amorphous As–Sb–Se (33 at.% As, 16 at.% Sb and 51 at.% Se); r²SCAN with HSE06's shift (remark: a learned potential made the glass); RI at 1550 nm: 3.228
amorphous ZrHfTiO$_x$ (Zr:Hf:Ti = 34:33:33); r²SCAN (remark: a learned potential made the glass); static dielectric constant ε$_0$: 22.4
amorphous ZrSiHfO$_x$ (Zr:Si:Hf = 57:26:17); r²SCAN+rVV10 (remark: a learned potential made the glass); mass density: 5.380 g cm⁻³; Young modulus: 125 GPa; mean coordination of the cations: 5.76; mean nearest-neighbour bond distance: 2.034 angstrom; energy of formation: -3.46 eV/atom
amorphous Sn$_{0.75}$Ga$_{0.13}$Zn$_{0.12}$O$_x$; r²SCAN+rVV10 (remark: a learned potential made the glass); mass density: 6.344 g cm⁻³; Young modulus: 126 GPa; mean coordination of the cations: 5.57; mean nearest-neighbour bond distance: 2.040 angstrom; energy of formation: -1.75 eV/atom
amorphous Al59Ge27Si14 oxide; r²SCAN (remark: a learned potential made the glass); static dielectric constant ε$_0$: 8.62
amorphous In50Zn30Sn20 oxide; r²SCAN with HSE06's shift (remark: a learned potential made the glass); RI at 633 nm: 2.121
amorphous In60Ge28Sn12 oxide; r²SCAN+rVV10 (remark: a learned potential made the glass); mass density: 6.223 g cm⁻³; Young modulus: 101 GPa; mean coordination of the cations: 5.43; mean nearest-neighbour bond distance: 2.064 angstrom; energy of formation: -1.78 eV/atom
amorphous Hf60Zr28Al12 oxide; r²SCAN with HSE06's shift (remark: a learned potential made the glass); calculated Tauc gap: 5.27 eV; RI at 633 nm: 2.099
amorphous Al$_{0.56}$Ti$_{0.29}$Sc$_{0.15}$O$_x$; r²SCAN+rVV10 (remark: a learned potential made the glass); mass density: 3.506 g cm⁻³; Young modulus: 141 GPa; mean coordination of the cations: 5.07; mean nearest-neighbour bond distance: 1.900 angstrom; energy of formation: -3.33 eV/atom
amorphous Ag–Ge–Sb–Te (20 at.% Ag, 21 at.% Ge, 29 at.% Sb and 30 at.% Te); r²SCAN with HSE06's shift (remark: a learned potential made the glass); RI at 1550 nm: 5.500
amorphous Zn$_{0.66}$Sn$_{0.21}$Ga$_{0.13}$O$_x$; r²SCAN+rVV10 (remark: a learned potential made the glass); mass density: 5.849 g cm⁻³; Young modulus: 110 GPa; mean coordination of the cations: 4.65; mean nearest-neighbour bond distance: 2.001 angstrom; energy of formation: -1.68 eV/atom
amorphous P$_{0.3}$Si$_{0.27}$Zn$_{0.25}$Ba$_{0.18}$O$_x$; r²SCAN with HSE06's shift (remark: a learned potential made the glass); calculated Tauc gap: 5.68 eV; RI at 633 nm: 1.615
amorphous lanthanum hafnium barium oxynitride (La$_{0.49}$Hf$_{0.26}$Ba$_{0.25}$O$_{1.229}$N$_{0.184}$); r²SCAN (remark: a learned potential made the glass); static dielectric constant ε$_0$: 20.3
amorphous Ge–Te–Se (20 at.% Ge, 58 at.% Te and 22 at.% Se); r²SCAN with HSE06's shift (remark: a learned potential made the glass; this method failed a lab check: Tauc gap, between like materials); calculated Tauc gap: 0.741 eV
amorphous Si43La35Ta22 oxynitride with 34% N; HSE (remark: a learned potential made the glass); calculated bandgap energy with band tails included: 3.78 eV
amorphous Hf$_{0.63}$Zr$_{0.25}$La$_{0.12}$O$_x$; r²SCAN with HSE06's shift (remark: a learned potential made the glass); calculated Tauc gap: 5.35 eV; RI at 633 nm: 2.090
amorphous Sn$_{0.41}$Zn$_{0.4}$In$_{0.11}$Ga$_{0.08}$O$_x$; r²SCAN with HSE06's shift (remark: a learned potential made the glass); RI at 633 nm: 2.071
amorphous In$_{0.57}$Zn$_{0.29}$Al$_{0.14}$O$_x$; r²SCAN with HSE06's shift (remark: a learned potential made the glass); RI at 633 nm: 2.057
amorphous W–Si (72 at.% W and 28 at.% Si); r²SCAN (remark: a learned potential made the glass); mass density: 15.27 g cm⁻³; average coordination number: 12.5; mean nearest-neighbour bond distance: 2.806 angstrom; energy of formation: 0.157 eV/atom
amorphous Ge–As–Sb–Te–Se (18 at.% Ge, 27 at.% As, 11 at.% Sb, 36.1 at.% Te and 7.9 at.% Se); r²SCAN+D3 (remark: a learned potential made the glass); ΔE$_f$: 0.0366 eV/atom
amorphous ZnMgO$_x$ (Zn:Mg = 72:28); r²SCAN+rVV10 (remark: a learned potential made the glass); mass density: 4.786 g cm⁻³; Young modulus: 96.5 GPa; mean coordination of the cations: 4.13; mean nearest-neighbour bond distance: 1.983 angstrom; energy of formation: -1.87 eV/atom
amorphous Ge–Si–Se (50 at.% Ge, 17 at.% Si and 33 at.% Se); r²SCAN+rVV10 (remark: a learned potential made the glass); mass density: 4.493 g cm⁻³; Young modulus: 52.3 GPa; average coordination number: 3.33; mean nearest-neighbour bond distance: 2.429 angstrom; energy of formation: -0.0385 eV/atom
amorphous Si$_{0.64}$B$_{0.24}$Al$_{0.07}$Mg$_{0.05}$O$_x$; r²SCAN with HSE06's shift (remark: a learned potential made the glass); calculated Tauc gap: 7.54 eV; RI at 633 nm: 1.484
amorphous silicon aluminum yttrium oxynitride (Si$_{0.65}$Al$_{0.29}$Y$_{0.06}$O$_{0.912}$N$_{0.608}$); HSE (remark: a learned potential made the glass); calculated bandgap energy with band tails included: 4.66 eV
amorphous lanthanum aluminum oxide (Al/(La+Al) = 0.2); r²SCAN with HSE06's shift (remark: a learned potential made the glass); calculated Tauc gap: 5.17 eV; RI at 633 nm: 2.027
amorphous Si$_{0.5}$P$_{0.26}$B$_{0.24}$O$_x$; r²SCAN+rVV10 (remark: a learned potential made the glass); mass density: 2.259 g cm⁻³; Young modulus: 53.8 GPa; mean coordination of the cations: 3.82; mean nearest-neighbour bond distance: 1.550 angstrom; energy of formation: -2.66 eV/atom
amorphous In–Ge–Te (5 at.% In, 23 at.% Ge and 72 at.% Te); r²SCAN with HSE06's shift (remark: a learned potential made the glass); RI at 1550 nm: 4.310
amorphous Sn$_{0.55}$Ga$_{0.22}$In$_{0.12}$Si$_{0.11}$O$_x$; r²SCAN+rVV10 (remark: a learned potential made the glass); mass density: 5.951 g cm⁻³; Young modulus: 126 GPa; mean coordination of the cations: 5.38; mean nearest-neighbour bond distance: 2.009 angstrom; energy of formation: -1.93 eV/atom
amorphous Ge–S (33 at.% Ge and 67 at.% S); a learned potential; mass density: 2.486 g cm⁻³; total atomic number density: 32.94 atoms/nm³; average coordination number: 2.665
amorphous Si$_{0.49}$Ge$_{0.31}$Al$_{0.14}$La$_{0.06}$O$_x$; r²SCAN+rVV10 (remark: a learned potential made the glass); mass density: 3.165 g cm⁻³; Young modulus: 62.9 GPa; mean coordination of the cations: 4.22; mean nearest-neighbour bond distance: 1.781 angstrom; energy of formation: -2.64 eV/atom
amorphous Ge–Se–S (25 at.% Ge, 61 at.% Se and 14 at.% S); r²SCAN with HSE06's shift (remark: a learned potential made the glass; this method failed a lab check: Tauc gap, between like materials); calculated Tauc gap: 1.93 eV
amorphous Ge18Ga16Te35S31; r²SCAN+rVV10 (remark: a learned potential made the glass); mass density: 4.545 g cm⁻³; Young modulus: 27.3 GPa; average coordination number: 2.83; mean nearest-neighbour bond distance: 2.469 angstrom; energy of formation: -0.258 eV/atom